Computed values

r2SCAN predicts that polar orthorhombic (Pca21) ZrO₂ with La on 6.25% of the cation sites and Mo on 3.12% of the cation sites (zero external stress, single Zr₂₉La₂MoO₆₄ SQS cell, concerted ferroelectric switching via tetragonal geometry) (remark: not checked against measurements) has an energy barrier for polarization reversal of 19.6 meV per formula unit, a ΔE(reversed − initial), same dopant site occupancy of -10.4 meV per formula unit and a P_sp (half the switching charge along c) of 45.2 μC cm⁻².

HSE06 on r2SCAN+rVV10 geometries predicts that wurtzite GaN co-doped with Li (12.5% of cation sites) and Ti (25% of cation sites) (stress-free, single Ga₃₀Ti₁₂Li₆N₄₈ special quasirandom structure, lowest-barrier path found without constraints for polarization reversal in 48 formula units) (remark: not checked against measurements) has an energy barrier for polarization reversal of 55.0 meV per formula unit.

r2SCAN+rVV10 predicts that polar orthorhombic (Pca21) Hf₀.₇₅Zr₀.₂₅O₂ with Sc on 12.5% of the cation sites and compensating vacancies on 3.12% of the O sites (stress-free, one SQS (Hf₂₁Zr₇Sc₄O₆₂), homogeneous switching, polar layers become spacers and spacers become polar) (remark: not checked against measurements) has an energy barrier for polarization reversal of 41.5 meV per formula unit, a ΔE(reversed − initial), same dopant site occupancy of 27.5 meV per formula unit and a P_sp (half the switching charge along c) of 41.2 μC cm⁻².

r2SCAN gives polar orthorhombic (Pca21) HfO₂ with Sr on 6.25% of the cation sites and Ta on 12.5% of the cation sites (stress-free, one SQS (Hf₂₆Ta₄Sr₂O₆₄), homogeneous switching, polar layers become spacers and spacers become polar) (remark: not checked against measurements) an energy barrier for polarization reversal of 26.9 meV per formula unit, a ΔE(reversed − initial), same dopant site occupancy of 4.7 meV per formula unit and a P_sp (half the switching charge along c) of 48.1 μC cm⁻².

PBEsol gives Pca2₁ ZrO₂ ((101) film at -3% in-plane biaxial strain, single-domain switching, cross-plane oxygen motion through Pbcm) (remark: not checked against measurements) an energy barrier for polarization reversal of 99.5 meV per formula unit and a P_sp (half the switching charge along c) of 63.4 μC cm⁻².

r2SCAN predicts that lanthanum- and gadolinium-doped Pca2_1 Hf₀.₅Zr₀.₅O₂ with the two dopants on 6.25% and 6.25% of the cation sites respectively and 3.12% of the O sites vacant for charge compensation (fully relaxed, one Hf₁₄Zr₁₄La₂Gd₂O₆₂ SQS, uniform shift-across (SA) switching path through Pbcm, O passing through the cation planes) (remark: not checked against measurements) has an energy barrier for polarization reversal of 166.4 meV per formula unit, a ΔE(reversed − initial), same dopant site occupancy of 36.9 meV per formula unit and a P_sp (half the switching charge along c) of 70.0 μC cm⁻².

PBEsol gives polar orthorhombic (Pca21) ZrO2 with uncompensated vacancies on 3.12% of the O sites ((111) film at -2% biaxial strain, Zr32O62 cell, uniform polarization reversal with the polar and spacer layers swapping roles) (remark: not checked against measurements) an energy barrier for polarization reversal of 36.5 meV per formula unit, a ΔE(reversed − initial), same dopant site occupancy of 12.4 meV per formula unit and a P_sp (half the switching charge along c) of 60.4 μC cm⁻².

r2SCAN gives polar orthorhombic (Pca21) HfO2 with Se on 1.56% of the anion sites (stress-free, Hf32O63Se cell, uniform polarization reversal through the tetragonal structure) (remark: not checked against measurements; the tetragonal structure is no minimum here, so the path may pass by others) an energy barrier for polarization reversal of 99.4 meV per formula unit, a ΔE(reversed − initial), same dopant site occupancy of 0.0 meV per formula unit and a P_sp (half the switching charge along c) of 53.9 μC cm⁻².

r2SCAN+rVV10 gives wurtzite AlN co-doped with Ga (16.7% of cation sites) and Lu (16.7% of cation sites) (stress-free, single Al₃₂Ga₈Lu₈N₄₈ special quasirandom structure, lowest-barrier path found without constraints for polarization reversal in 48 formula units) (remark: not checked against measurements) an energy barrier for polarization reversal of 74.8 meV per formula unit.

r2SCAN+rVV10 gives wurtzite AlN with Mg on 8.33% of the cation sites and Si on 8.33% of the cation sites ((0001) film at +2% biaxial strain, one quasi-random Al40Mg4Si4N48 cell, uniform polarization reversal through the layered hexagonal structure) (remark: not checked against measurements) an energy barrier for polarization reversal of 276.0 meV per formula unit, a ΔE(reversed − initial), same dopant site occupancy of 2.2 meV per formula unit and a P_sp (half the switching charge along c) of 125.8 μC cm⁻².

LDA predicts that polar orthorhombic (Pca21) ZrO₂ with La on 6.25% of the cation sites and Cl on 3.12% of the anion sites (fully relaxed, one Zr₃₀La₂O₆₂Cl₂ SQS, uniform shift-across (SA) switching path through Pbcm, O passing through the cation planes) (remark: not checked against measurements) has an energy barrier for polarization reversal of 107.3 meV per formula unit, a ΔE(reversed − initial), same dopant site occupancy of 24.6 meV per formula unit and a P_sp (half the switching charge along c) of 61.4 μC cm⁻².

PBEsol predicts that wurtzite GaN co-doped with Zn (16.7% of cation sites) and Zr (16.7% of cation sites) ((0001) film, +2% biaxial strain, Ga₃₂Zn₈Zr₈N₄₈ SQS cell, homogeneous polarization switching via the h-BN-like structure) (remark: not checked against measurements) has an energy barrier for polarization reversal of 260.6 meV per formula unit, a ΔE(reversed − initial), same dopant site occupancy of -3.3 meV per formula unit and a P_sp (half the switching charge along c) of 111.5 μC cm⁻².

r2SCAN+rVV10 gives wurtzite AlN co-doped with Zn (16.7% of cation sites) and Zr (16.7% of cation sites) ((0001) film, biaxial strain ε = -2%, one Al₃₂Zn₈Zr₈N₄₈ quasirandom cell, lowest-lying unconstrained +P to −P path found, 48 f.u.) (remark: not checked against measurements) an energy barrier for polarization reversal of 69.5 meV per formula unit.

HSE06 on r2SCAN+rVV10 geometries gives polar orthorhombic (Pca21) Hf₀.₅Zr₀.₅O₂ with Y on 3.12% of the cation sites and H on 1.56% of the anion sites (stress-free, single Zr₁₆Hf₁₅YO₆₃H special quasirandom structure, lowest-barrier path found without constraints for polarization reversal in 32 formula units) (remark: not checked against measurements; its saddle is one of uniform reversal) an energy barrier for polarization reversal of 53.4 meV per formula unit.

HSE06 on r2SCAN+rVV10 geometries predicts that N-substituted o-HfO₂ (Pca2₁, polar) with N on 3.12% of anion sites and compensating vacancies on 1.56% of O sites ((111) film, +2% biaxial, Hf₃₂O₆₁N₂ cell, uniform reversal (polar and spacer layers interchange)) (remark: not checked against measurements; may be too low, as this method's own top may lie elsewhere; another path to the same state is lower) has an energy barrier for polarization reversal of 53.0 meV per formula unit.

r2SCAN+rVV10 predicts that polar orthorhombic (Pca21) HfO₂ with Lu on 6.25% of the cation sites and compensating vacancies on 1.56% of the O sites (ε = 0% (biaxial), (111) film, Hf₃₀Lu₂O₆₃ SQS supercell, uniform P reversal, spacer and polar layers trading places) (remark: not checked against measurements) has an energy barrier for polarization reversal of 67.2 meV per formula unit, a ΔE(reversed − initial), same dopant site occupancy of 13.2 meV per formula unit, a P_sp (half the switching charge along c) of 50.2 μC cm⁻² and an out-of-plane spontaneous polarisation of 29.2 μC cm⁻².